Simulation summary

Formula & System & Theory & Remark & Result \\
\hline
amorphous Ga-Zn mixed oxide with a molar Ga-to-Zn ratio of 2:1 & Ga atom (bonded to 4 O at 1.81 to 1.87 Å) (the 4th highest in coupling of 4 such), defect-free, melt-quenched sample 6 & r²SCAN with semicore states & such values missed their lab check; a learned potential made the glass & ⁷¹Ga C_Q -16.4 MHz \\
amorphous In-Ga oxide (In:Ga = 1:2) & Ga atom (bonded to 5 O; to 4 O without the defect; 2.51 Å from the defect) at interstitial H (charge -1; as a hydroxyl; nearest metals Ga at 2.5 Å, Ga at 2.5 Å, Ga at 2.5 Å, Ga at 2.6 Å and In at 2.8 Å) & LAK on r²SCAN geometries & such values missed their lab check; a learned potential made the glass; metals trap two of the electrons, and in HSE06 such forms are almost never as stable as charge +1; includes a lasting rearrangement of the glass & ⁷¹Ga C_Q 22.1 MHz \\
amorphous Ga-Zn mixed oxide with a molar Ga-to-Zn ratio of 5:1 & Ga atom (neighbours O at 1.75, 1.81, 1.96 and 2.07 Å; nearest metal Ga at 3.02 Å; 2.22 Å from the defect) at an O vacancy (charge +2; the missing O was bonded to 2 Ga and 2 Zn; nearest metals Ga at 2.2 Å, Ga at 2.4 Å, Zn at 2.5 Å, Zn at 2.8 Å and Ga at 3.4 Å) & LAK on r²SCAN geometries & such values missed their lab check; a learned potential made the glass & ⁷¹Ga C_Q -43.2 MHz; electric field gradient asymmetry parameter 0.77 \\
amorphous In-Ga mixed oxide with a molar In-to-Ga ratio of 1:5 & Ga atom (bonded to 4 O; to 5 O without the defect; 2.19 Å from the defect) at an O vacancy with one H 2.8 Å away (charge -1; as H on metal; the missing O was bonded to 3 Ga; the metals nearest to the vacant site are Ga at 1.5 Å, Ga at 1.7 Å, Ga at 2.2 Å, Ga at 3.2 Å and Ga at 3.3 Å) & LAK on r²SCAN geometries & such values missed their lab check; a learned potential made the glass; metals trap two of the electrons, and in HSE06 such forms are almost never as stable as charge +1 & ⁷¹Ga C_Q 23.5 MHz \\
amorphous In-Ga-Zn-O (In:Ga:Zn = 1:4:1) & Ga atom (bonded to 4 O; 2.73 Å from the defect) at interstitial H (charge -1; as a hydroxyl; nearest metals In at 2.4 Å, Ga at 2.5 Å, Ga at 2.7 Å, In at 2.8 Å and In at 2.8 Å) & LAK on r²SCAN geometries & such values missed their lab check; a learned potential made the glass; metals trap two of the electrons, and in HSE06 such forms are almost never as stable as charge +1; includes a lasting rearrangement of the glass & ⁷¹Ga C_Q -8.5 MHz \\
amorphous Ga2O3 & Ga atom (bonded to 4 O; 3.96 Å from the defect) at an O vacancy (charge 0; the missing O was bonded to 3 Ga; nearest metals Ga at 1.6 Å, Ga at 1.6 Å, Ga at 2.7 Å, Ga at 3.1 Å and Ga at 3.6 Å) & LAK on r²SCAN geometries & such values missed their lab check; a learned potential made the glass & ⁷¹Ga C_Q -24.8 MHz \\